Simulation summary

rhombohedral Cl₆Li₂NaTl [R3] by r2SCAN => mean Bader atomic volume of sodium 9.2 Å^3, mean Bader atomic volume of lithium 3.8 Å^3, mean Bader atomic volume of thallium 17.9 Å^3, mean Bader atomic volume of chlorine 31.7 Å^3
hexagonal Cl₈Cs₃Re [P6₃mc] by r²SCAN+rVV10 => mean Bader atomic volume of cesium 37.9 Å^3, mean Bader atomic volume of rhenium 12.6 Å^3, mean Bader atomic volume of chlorine 31.6 Å^3
monoclinic AgLa₂Sn [P2₁/m] by r2SCAN => mean Bader atomic volume of lanthanum 27.3 Å^3, mean Bader atomic volume of silver 30.3 Å^3, mean Bader atomic volume of tin 38.9 Å^3
C17H15N2O3P [P-1] by r²SCAN+rVV10 => mean Bader atomic volume of carbon 11.1 Å^3, mean Bader atomic volume of hydrogen 5.8 Å^3, mean Bader atomic volume of phosphorus 4.4 Å^3, mean Bader atomic volume of oxygen 17.2 Å^3, mean Bader atomic volume of nitrogen 13.2 Å^3